First-principles data

formula	space group	theory	result
alpha-disodium disilicate	-	r²SCAN	Na-projected mean phonon frequency 203 1/cm; Si-projected mean phonon frequency 599 1/cm; O-projected mean phonon frequency 503 1/cm
AlGaAg$_{2}$Se$_{4}$	I$\bar{4}$	r2SCAN+rVV10	Ag-projected mean phonon frequency 74 1/cm; Ga-projected mean phonon frequency 175 1/cm; Al-projected mean phonon frequency 311 1/cm; Se-projected mean phonon frequency 154 1/cm
Mg2PdO4	Cmmm	r²SCAN	Mg-projected mean phonon frequency 313 1/cm; Pd-projected mean phonon frequency 281 1/cm; O-projected mean phonon frequency 472 1/cm
Mn$_{3}$Sr$_{2}$Sb$_{2}$O$_{2}$	I4/mmm	r²SCAN	Sr-projected mean phonon frequency 120 1/cm; Mn-projected mean phonon frequency 170 1/cm; Sb-projected mean phonon frequency 119 1/cm; O-projected mean phonon frequency 293 1/cm